Simulation summary

- reaction H2CN⁺(g, rearranged) → HCN⁺(g) + H(g), parent molecule: methaniminyl radical: ωB97M-V//ωB97X-D3(BJ) (remark: not checked against measurements) ΔE of dissociation at 0 K 7.13 eV
- cubic LiPt7 (space group Fm-3m, #225): r²SCAN + Boltzmann transport (remark: this method missed its lab check) electron mean free path λ at 295 K, from the ρλ product and the phonon-limited resistivity 4.85 nm, current-weighted electron MFP at 295 K 5.97 nm
- SF6 adsorbed on the clean NiAl(110) surface, coverage 1.08 per nm², reacted: split into SF3 (on Ni) and 3 × F (on Al), 3 S-F bonds opened: vdW-DF2 (remark: the same calculation in r2SCAN+rVV10 missed its lab check; other products may be lower) reaction energy for chemisorption from the gas, with reaction at the surface (negative = exothermic) -5.74 eV
- tetragonal LaIr2As2 (space group P4/nmm, #129), r²SCAN geometry: r²SCAN mean Fermi velocity vF 4.71 ×10⁵ m/s
- Si-Si bond-breaking attack of NH2O⁻(aq) on the SiH2(SiH3)-SiH3 cluster model of silicon, associative pathway, 3 additional explicit waters, etchant concentration 1 mol/L: ωB97M-V/SMD//B3LYP-D4 (remark: this method missed its lab check) electronic energy of the reactant complex relative to the isolated reactants -36.5 kJ mol⁻¹, ΔE_elec of TS1 (Si-O formation) vs. separated reactants -36.7 kJ mol⁻¹, electronic energy of INT1 (adduct) relative to the isolated reactants -50.7 kJ mol⁻¹, electronic energy at the second saddle point (breaking Si···Si bond) with the separated reactants taken as zero -11.7 kJ mol⁻¹, ΔEel(separated reactants → IM2, bond broken and new group on the central atom) -14.7 kJ mol⁻¹, ΔE(TS3, H transfer) relative to isolated reactants 21.6 kJ mol⁻¹
- planar-constrained hexagonal h-AlN with 4.17% of the cations replaced by Dy, zero external stress, random alloy modelled by one Al46Dy2N48 SQS: HSE06 on r²SCAN+rVV10 geometries (remark: not checked against measurements) relative energy (wurtzite phase = 0) 223.6 meV per formula unit
- AlH(CH3)2Br surface species on an Al3Ti(110) slab with aluminum termination: rev-vdW-DF2 (remark: some starts fell apart, so it may be short-lived) d_min(Al_ads-Al_surf) 2.63 Å, shortest Al–Ti bond length between adsorbate and surface 2.94 Å, shortest Br–Al bond length between adsorbate and surface 2.57 Å, shortest C–Al bond length between adsorbate and surface 2.29 Å, shortest H–Ti bond length between adsorbate and surface 1.84 Å, shortest H–Al bond length between adsorbate and surface 1.88 Å
- polar o-ZrO2 with 3.12% of the cations replaced by Sr and 1.56% of the O sites left vacant as compensation, ε = -1% (biaxial), (111) film, Zr31SrO63 SQS supercell, uniform P reversal, spacer and polar layers trading places: r²SCAN+rVV10 transition-state volume per cation 34.02 Å3, calculated VBM–CBM gap (at the transition state) 4.1 eV